Computed values

r²SCAN gives monoclinic HgMgS2 in Cm a direction-averaged hole mass mh (harmonic mean) of 0.482 mₑ.